Simulation summary

[r2SCAN+rVV10] anatase TiO₂ supercell of 12 formula units with 2 Zn and 4 Sb substituting for Ti, lowest arrangement found, stress-free, space group Cc (remark: not checked against measurements): average bond length d_av of Zn = 2.077 Å, shortest Zn–X bond (X = any bonded atom) = 2.023 Å, ECN of Zn = 5.9, maximum displacement d_max of Zn from its ideal site = 0.03 Å, average bond length d_av of Ti = 1.952 Å, shortest Ti–X bond (X = any bonded atom) = 1.826 Å